DFT results

Co3Ni3GeSi5 (Pmm2)
functional: SCAN+rVV10
computed band-gap energy: 0.00 eV